Calculated properties

- HfZrCS (R3m, No. 160), neutral native S interstitial, 28-atom cell: PBEsol density of states within about 0.4 eV of the Fermi energy 0.230 states/eV per atom
- TiSe (P-6m2, No. 187), (11-20) surface, 6.7 Å film: HISS computed smallest valence-to-conduction band gap at the same k-point 0.597 eV